amorphous InGaZnO4, In atom (bonded to 5 O; to 6 O without the defect; 3.43 Å from the defect) (the lower in coupling of 2 such) at interstitial H (charge -1; as a hydroxyl; nearest metals Zn at 2.4 Å, Zn at 2.4 Å, Zn at 2.4 Å, Zn at 2.9 Å and Zn at 3.0 Å) by HSE06 on r2SCAN geometries (remark: such values missed their lab check, which had only other elements; a learned potential made the glass; metals trap two of the electrons, and in HSE06 such forms are almost never as stable as charge +1; includes a lasting rearrangement of the glass; the sign means little, as η is near 1) => ¹¹⁵In NQCC (C_Q) -126 MHz